Simulation summary

At the HSE12s level, Pb3O4 [P21/c] (on the lattice of Sn3O4) shows a calculated bandgap of 2.80 eV. Experimentally, unstrained Pb3O4 (red lead, P42/mbc) has a band gap of 2.14 eV.
At the r2SCAN+D3(BJ) level, Au2SnH8 [P-1] shows a lattice constant a of 4.588 Å, a b-axis length of 4.973 Å, a c-axis length of 6.105 Å, a density ρ of 7.058 g cm⁻³, a mean nearest-neighbour distance of 1.733 Å and a shortest bond length from Au to its first coordination sphere of 1.700 Å.
At the WC level, PdFe2Ti3 [P4/mmm] ((001)-plane biaxial strain: +3%) shows a N(E) within ~0.2 eV of E_F of 0.908 states/eV per atom.
According to BEEF-vdW, Mg4PdZn2 [R-3m] (on the lattice of Mg4PdAu2) has a N(E) within ~0.2 eV of E_F of 0.331 states/eV per atom.
According to r²SCAN, Al [Fm-3m] (+2.25% shear strain between [001] and [110]) has a N(E) within ~0.2 eV of E_F of 0.349 states/eV per atom, an average electron speed at the Fermi level of 15.37 10⁵ m/s, an energy relative to the unstrained structure of 1.317 meV per atom and a shearing stress of 1.249 GPa.
At the r²SCAN level, In7PAs2Sb4 [R3m] shows a formation energy per atom of -0.26 eV atom⁻¹.
According to LAK, Co2PtTiSi4 [Pm] (remark: doubtful: it includes the strain energy of another functional's geometry) has a formation energy per atom of -0.27 eV atom⁻¹.
At the HSE06+D3 level, C6H6S6 [P21/c] (ε_[010] = +0.8%, uniaxial) shows a longest C bond length in the first coordination shell of 1.096 Å and a ⟨ε_⊥⟩ of -0.082 %.
At the r²SCAN level, NiRuTiHf [P4mm] shows a density ρ of 10.62 g cm⁻³, a mean nearest-neighbour distance of 2.664 Å, a lattice constant a of 3.128 Å, a c-axis length of 6.171 Å and an average nearest-neighbor distance at the 14-coordinate Ni site of 2.866 Å.
At the PET-OMat-S (machine-learned potential) level, ZrIr2Co [P4/mmm] (-2.4% biaxial strain in the (100) plane) shows an energy relative to the unstrained structure of 21.70 meV per atom and an average in-plane stress (tensile positive) of -10.03 GPa.
According to MS-PBEl, Pd2GeSe6 [C2/m] has a N(E) within ~0.2 eV of E_F of 0.222 states/eV per atom.
According to MACE-MPA-0 (machine-learned potential), Ta2N2SO [P-1] has a formation energy per atom of -1.39 eV atom⁻¹.